| Crystal | Space group | Case | experiment | Functional | Remark | Magnetic moment [μ_B/atom] |
|---|---|---|---|---|---|---|
| U2Cu4As5 | I4/mmm | (101) surface, 3.9 Å film | - | PBEsol | - | 0.20 |
| divanadium trioxide | R-3 | - | - | HSE03 | - | 0.80 |
| GdPt2In | - | (10-10) film, about 8 Å thick, with La for the outermost Gd | - | PBEsol | - | 0.89 |
| AlZnFe<sub>2</sub>(100) slab | I-4m2 | 3.6 Å film | - | vdW-DF2 | - | 1.06 |
| MnCaAsH | P4/nmm | - | - | LDA | - | 0.45 |
| MnAg<sub>3</sub>F<sub>7</sub> | - | (010)-oriented film, about 11 Å thick (on the ordered crystal's own axes) | - | vdW-DF2 | - | 0.27 |
| Au<sub>4</sub>TiMg | - | (010)-oriented film, about 9 Å thick ({001} on the underlying tetragonal axes), with Cu for the outermost Au | - | WC | - | 0.25 |
| CsUAuTe3 | Cmcm | - | - | HSE06 | - | 0.33 |
| PtPu<sub>2</sub>(001) slab | Pnma | 4.6 Å film | - | PBEsol+SOC | - | 3.49 |
| GdZnAsO | P4/nmm | - | - | PBEsol+SOC | - | 1.74 |
| Ir2Co3PtAl2 | Pmmm | - | - | HSE06 | - | 0.85 |
| CoRuY<sub>2</sub>(110) slab | Fm-3m | 11.8 Å film | - | PBEsol | - | 0.13 |
| CrClBr<sub>2</sub> | C2/m | 2D slab, 1 layer | - | r2SCAN+rVV10+SOC | - | 0.75 |
| Cu<sub>5</sub>Co<sub>2</sub>(101) slab | I4/mmm | 10.0 Å film | - | PBEsol | - | 0.46 |
| FeEuO<sub>3</sub> | Pnma | - | saturation moment per atom 0.008 μB (orthoferrite, in a saturating field, weak ferromagnetic moment of canted antiferromagnet) | HISS | not the ground state | 2.20 |
| IrFe<sub>2</sub> | C2/m | - | - | r2SCAN | - | 2.16 |
| lead ferrotantalate(100) slab | I4/m | 8.4 Å film | - | r2SCAN | not the ground state | 0.50 |
| NiPd<sub>5</sub>(10-10) slab | R32 | 4.0 Å film | - | r2SCAN | - | 0.56 |
| MnBaAs<sub>2</sub>O<sub>8</sub>(100) slab | C2/m | 8.1 Å film | - | r2SCAN | not the ground state | 0.08 |
| V<sub>2</sub>Nb<sub>2</sub>S<sub>5</sub>Te<sub>3</sub> | Pm | - | - | HSE06+D3(BJ) | - | 0.33 |
| monoclinic HfMoSn2Se8 | C2/m | 2D sheet, 2 layers | - | r2SCAN+rVV10 | not the ground state | 0.16 |
| bismuth iron oxide | R-3c | - | BiFeO3 (perovskite): saturation moment per atom 0.01 μB (in a saturating field, 5 K, weak ferromagnetism of canted antiferromagnet, epitaxial film, SQUID magnetometry) | r2SCAN | - | 1.00 |
| FeRu<sub>3</sub>Sc<sub>4</sub>(100) slab | I4/mmm | 8.9 Å film | - | PBEsol | - | 0.33 |
| AlDy(110) slab | Pm-3m | 5.0 Å film | - | PBEsol | - | 2.46 |
| Pt<sub>8</sub>Co(110) slab | I4/mmm | 5.8 Å film | - | GAM | - | 0.57 |
| Ni5Ge | Cmme | - | - | AM05 | - | 0.00 |
| Fe<sub>3</sub>As(0001) slab | P6<sub>3</sub>/mmc | 10.5 Å film | - | BEEF-vdW | - | 1.91 |
| Ni<sub>3</sub>CoFe | Cm | - | - | r2SCAN | - | 1.38 |
| HgTi | - | (101)-oriented film, about 14 Å thick, with Ag for the outermost Hg | - | HSE12 | - | 0.80 |
| MnPd5 | C2/m | - | - | r2SCAN+rVV10 | not the ground state | 0.93 |
| tolbachite (CuCl2) | C2/m | sheet, 2 layers | - | r2SCAN+D3(BJ) | doubtful | 0.33 |
| CrBaS<sub>2</sub> | P4/nmm | - | - | r2SCAN | - | 1.00 |